| compound | space group | functional | remark | result |
|---|---|---|---|---|
| ZnCdAl2As2O2 | P21 | HSE06 | - | mean distance from Zn to its 3 nearest neighbours 2.090 Å; mean distance from Cd to its 3 nearest neighbours 2.341 Å |
| K2ScInO4 | P2/m | r2SCAN+D3(BJ) | doubtful | hole mass (harmonic mean over directions) 1.292 m_e |